compound & space group & case & functional & remark & result & experimental value \\
\hline
AgCa2N & Cmcm & neutral interstitial Ag (Ag_i), 32-atom cell, from the pure elements & r2SCAN+SOC & doubtful: it includes the strain energy of another functional's geometry & ΔE_f 0.4 eV & - \\
AgInSe2 & R-3m & Co substituting for In, 1 in 7 & hybrid DFT (HSE06) & - & calculated largest eigenvalue gap in the neighborhood of the Fermi level 0.353 eV; calculated energy of the lowest unoccupied state relative to the highest occupied state 0.353 eV & undoped AgInSe2 (chalcopyrite, I-42d): band gap = 1.24 eV \\
Lu2BaO4 & I41/amd & S substituting for O (SO), 1 in 16 & hybrid DFT (HSE06) & - & unit-cell parameter a 6.991 Å; unit-cell edge length c 9.861 Å; average bond length at the dopant site (4 nearest neighbors) 2.714 Å; relative change in volume per atom 2.324 % & - \\
Ca2Rh4AlSi3 & C222 & In substituting for Si (4-fold site), 1 in 9 & DFT (r2SCAN) & - & unit-cell parameter a 5.839 Å; lattice constant b 5.827 Å; unit-cell edge length c 10.08 Å; average bond length at the dopant site (4 nearest neighbors) 2.680 Å; relative change in volume per atom 1.915 % & - \\